Calculated properties

compound; case; theory; remark; result
a-HfO2 functionalized with OH at 6.7 groups/nm²; "surface O atom (bonded to H and 2 Hf, and to Zr of the adsorbate; 2.2 Å below the adsorbate-free surface's top heavy atom) beside intact adsorbed ZrCl4, surface coverage 0.84 nm⁻²"; HSE06 ΔSCF on r²SCAN+rVV10 geometries; "its lab check passed, but had no case like this; one small patch, and a learned potential made the glass; a bond of the surface opens"; "O 1s core-electron binding energy (CEBE) from the adsorbate-free substrate's vacuum level on a scale anchored to one measured line 536.67 eV; O 1s core-level shift with respect to the substrate line 2.33 eV"
neutral B atom interacting with a neutral Lu atom in vacuum; different orbitals for different spins, lowest state found; scalar-relativistic r²SCAN; spin-contaminated, so the true ground state's may differ; net number of unpaired electrons at 2 Å 2